* low-cristobalite SiO2(101) with 4.9 single silanol groups per square nanometre, reaction O-Cu(hfac)* + N2H4 → O-Cu(NHNH2)* + Hhfac (co-reactant's ligand exchange; following O-H* + Cu(hfac)2 → O-Cu(hfac)* + Hhfac; the grafted Cu is bonded to one O of the surface), 1.63 nm² surface cell: r2SCAN+rVV10 QTAIM (Bader) charge of the reacting Cu atom at the transition state 0.99 e, QTAIM (Bader) charge of the reacting N atom at the transition state -0.69 e
* bare Cu2O(111), reaction ZnEt2 → ZnEt* + Et* (dissociative adsorption), 1.24 nm² cell: r2SCAN+rVV10 (remark: the reference surface relaxed to a lower form; charges from the smooth valence density) Bader charge QB (reacting Cu, TS) 0.45 e, Bader charge QB (reacting O, TS) -1.12 e, Bader charge QB (reacting Zn, TS) 0.89 e, Bader charge QB (reacting C, TS) -0.46 e